DFT results

amorphous InGaZnO4 with one O atom replaced by F, O site originally coordinated by Ga (1.81 Å), Zn (2.00 Å) and In (2.10 Å) by HSE06 (relaxed in HSE06) (remark: a learned potential made the glass; not checked against measurements; one site in one model; includes a lasting rearrangement of the glass) → E_CBM - E(+/−) -0.77 eV